Calculated properties

At the r2SCAN meta-GGA level, cubic ScAuCuGa (F-43m) shows a formation energy of -0.5 eV/atom.
At the DFT-LDA level, Rb3IrO4 (I4/mmm) (remark: doubtful: it includes the strain energy of another functional's geometry) shows a formation energy of -1.6 eV/atom.
According to DFT (PBEsol), HfSnO4 (P2/c) has a formation energy of -2.6 eV/atom.
At the MACE-MPA-0+D3(BJ) (machine-learned potential) level, monoclinic BaSb₂O₄ (C2/m) shows a formation energy of -2.0 eV/atom.
At the r2SCAN meta-GGA level, monoclinic ordered BeGeP₀.₅Sb₁.₅ (C2) shows a formation energy of 0.0 eV/atom.
According to rVV10, GaGeSe (R-3m) has a formation energy of -0.4 eV/atom.
According to r2SCAN meta-GGA, monoclinic ordered Cd₀.₇₅Mg₀.₁₂₅Zn₀.₁₂₅S (Pm) (remark: doubtful: it includes the strain energy of another functional's geometry) has a formation energy of -0.9 eV/atom.
At the MACE-MPA-0 (machine-learned potential) level, TaRhCu3Ni (R3m) shows a formation energy of -0.2 eV/atom.
According to DFT (PBEsol), Mg2PtAg3O6 (C2/m) has a formation energy of -1.2 eV/atom.
According to MACE-MPA-0 (machine-learned potential), monoclinic ordered ZnGa₁.₅Al₁.₂₅In₀.₂₅ (C2/m) has a formation energy of 0.1 eV/atom.
According to HSE06 hybrid DFT, rhombohedral Mg₂Pd₄AuBi (R-3m) (remark: doubtful: it includes the strain energy of another functional's geometry) has a formation energy of -0.6 eV/atom.
According to DFT (PBEsol), hexagonal Ba₅Ca (P-62m) has a formation energy of 0.0 eV/atom.
At the r2SCAN meta-GGA level, Mg3Zn2Sn (P4/mmm) shows a formation energy of -0.1 eV/atom.
At the vdW-DF-cx level, hexagonal scandium monoselenide (P6₃/mmc) shows a formation energy of -1.7 eV/atom.
At the HSE06 hybrid DFT level, monoclinic Ge₂SbSe₃ (P2₁/m) (remark: doubtful: it includes the strain energy of another functional's geometry) shows a formation energy of -0.1 eV/atom.
At the r2SCAN+SOC level, Mg4Ir2GeSi (P-6m2) (remark: doubtful: it includes the strain energy of another functional's geometry) shows a formation energy of -0.6 eV/atom.